Simulation summary

With PBE0-D3(BJ), we obtain for gaseous CH3N(CH3)CHCHN(CH3)CH3 a shortest C-H distance of 1.080 Å, a longest C-H distance of 1.10 Å, a shortest C-N distance of 1.400 Å, a longest C-N distance of 1.44 Å and a C-C distance of 1.34 Å. With PBE0-D3(BJ), we obtain for gaseous CH3C(CH2)NCH2 a shortest C-H distance of 1.080 Å, a longest C-H distance of 1.10 Å, a shortest C-N distance of 1.260 Å, a longest C-N distance of 1.40 Å, a shortest C-C distance of 1.330 Å and a longest C-C distance of 1.49 Å. With PBE0-D3(BJ), we obtain for gaseous CH3CH2NHCH3 a shortest C-H distance of 1.090 Å, a longest C-H distance of 1.10 Å, a C-C distance of 1.51 Å, a C-N distance of 1.45 Å and a N-H distance of 1.01 Å. Calculations on gaseous HN(CH3)2 with PBE0-D3(BJ) yield a shortest C-H distance of 1.090 Å, a longest C-H distance of 1.10 Å, a C-N distance of 1.45 Å and a N-H distance of 1.01 Å. With PBE0-D3(BJ), we obtain for gaseous CHCCHCCCHCHO a shortest C-H distance of 1.060 Å, a longest C-H distance of 1.11 Å, a shortest C-C distance of 1.200 Å, a longest C-C distance of 1.47 Å and a C-O distance of 1.21 Å. With PBE0-D3(BJ), we obtain for gaseous CH3CHNCH3 a shortest C-H distance of 1.090 Å, a longest C-H distance of 1.10 Å, a C-C distance of 1.49 Å, a shortest C-N distance of 1.260 Å and a longest C-N distance of 1.44 Å. With PBE0-D3(BJ), we obtain for gaseous BH2OC(CH3)(CHC(CH3)(O)) a shortest C-H distance of 1.080 Å and a longest C-H distance of 1.09 Å. With PBE0-D3(BJ), we obtain for gaseous cyclo[C(CH3)CH2CH2CH2CH] a shortest C-H distance of 1.080 Å, a longest C-H distance of 1.10 Å, a shortest C-C distance of 1.330 Å and a longest C-C distance of 1.54 Å. Calculations on gaseous CH3CH2CHCH2 with PBE0-D3(BJ) yield a shortest C-H distance of 1.080 Å, a longest C-H distance of 1.10 Å, a shortest C-C distance of 1.330 Å and a longest C-C distance of 1.52 Å.